First-principles data

Li2 O8 W2 Zn1 (space group P-1, triclinic); r²SCAN+U; E_form -2.24 eV atom⁻¹
Bi4 La5 Se1 (space group Immm, orthorhombic); r²SCAN+rVV10; E_form -1.49 eV atom⁻¹
HoTaN2 (space group R-3m); r²SCAN; E_form -1.61 eV atom⁻¹
RuIr2Te6 (space group C2/m); r²SCAN; E_form -0.35 eV atom⁻¹
CsCl-type NdZn; r²SCAN; E_form -0.34 eV atom⁻¹
Cd4ZnO5 (space group R3m); HSEsol; E_form -1.10 eV atom⁻¹
Ga1 Ge2 Sr1 (space group P-3m1, trigonal); r²SCAN+rVV10; E_form -0.47 eV atom⁻¹
Cd6 Fe1 O8 (space group I4/mmm, tetragonal); r²SCAN; E_form -1.26 eV atom⁻¹
Ca15 Sb16 Sr8 Y1 (space group Cm, monoclinic); HSEsol; E_form -1.16 eV atom⁻¹
Co1 Nb4 Te4 (space group Pbam, orthorhombic); r²SCAN+rVV10; E_form -0.48 eV atom⁻¹
Ga15 O32 Sn8 Ta1 (space group P1, triclinic); r²SCAN; E_form -1.81 eV atom⁻¹
N4 Pr1 Ta2 (space group Cmcm, orthorhombic); r²SCAN; E_form -1.44 eV atom⁻¹